Calculated properties

| Formula | Space group | Case | Functional | Result |
|---|---|---|---|---|
| (21-34) La6MoO12 surface | R-3, No. 148 | 2 O termination above La6MoO8, from the bulk band edges | r2SCAN meta-GGA | ionization potential 5.07 eV |
| (100) rutile RuO2 surface | - | O termination above Ru | r2SCAN meta-GGA | tensile surface stress averaged over directions 1.3 N/m |
| Ge2TeSe | Pm, No. 6 | H at an interstitial site, in the growth that favours it most | r²SCAN+rVV10 with HSE06 band edges | formation energy with Fermi level in mid gap 1.29 eV |
| stannite Cu2CdSiTe4 | I-42m, No. 121 | missing Cu atom, in the growth that favours it most | r²SCAN+rVV10 with HSE06 band edges | formation energy with Fermi level in mid gap -0.13 eV |